Calculated properties

Calculations on Ir3LaMn2 (No. 191) with DFT-r2SCAN yield a first-neighbor distance r(Mn–Ir) of 2.56 angstrom and a first-neighbor distance r(La–Mn) of 3.16 angstrom.
Calculations on IrO9Sc2Sr3 (No. 164) with r2SCAN + SOC yield a magnetocrystalline anisotropy constant of 2.69 MJ/m³ and a MCA energy of 3.3 meV per magnetic atom.
With DFT-r2SCAN, we obtain for Co4ScTi (No. 216) a μ_Sc of -0.36 Bohr magnetons, a μ_Ti of -0.89 Bohr magnetons and a μ_Co of 1.53 Bohr magnetons.
Calculations on As2CaO8Zr (No. 119) with DFT-r2SCAN yield a bulk modulus K of 148 GPa.